* tetragonal Ba3PtO4 (I4/mmm), -0.5% biaxial strain parallel to (001): PBEsol volume 18 Å³ per atom